Computed values

## H-terminated Si(110) (one H per surface Si atom), etch step (*Si)(*SiH)2Si• + SF4(g) → (*Si)(*SiH)2SiF + SF3(g) (the dangling bond taking F from SF4), cell area 1.25 nm²
HSE06-D3(BJ)//r²SCAN+rVV10 results
remark: not checked against measurements; its electronic state is in doubt
energy of the adsorbed products relative to the separated reactants: -1.83 eV

## CuCl (110) surface, ligand transfer Cl* + SiI(CH3)3 → I* + SiCl(CH3)3, which hands I to a top Cu atom (originally bonded to 3 Cl), 1.60 nm² supercell
r²SCAN+rVV10 results
remark: the whole slab distorted, so it may not be the real surface
bond distance of the new I–Cu bond in the final state: 2.55 Å